tantalum nitride [P-6m2], yttrium impurity atoms dissolved, chemical potentials bounded by the elemental phases or spontaneous vacancy formation, competing compounds not considered by r2SCAN (remark: this method missed its lab check) -> equilibrium activation energy of diffusion by Ta vacancies, from its most stable site (Ta-rich) 6.61 eV, equilibrium activation energy of diffusion by Ta vacancies, from its most stable site (N-rich) 3.96 eV